Calculated properties

crystal  symmetry  functional  long-wavelength index of refraction  ion-clamped dielectric constant  RI at 589 nm  long-wavelength birefringence  birefringence (λ = 589 nm)  photon energy hν at the 1 per micron onset of direct absorption [eV]
Na2Ru3O8  C2/m  r2SCAN shifted to the HSE06 gap  2.71  7.32  2.73  0.854  1.440  1.77